First-principles data

## trigonal Mn<sub>8</sub>WNb<sub>3</sub> [P3m1]
r²SCAN results
a: 4.758 Å
length of lattice vector c: 7.780 Å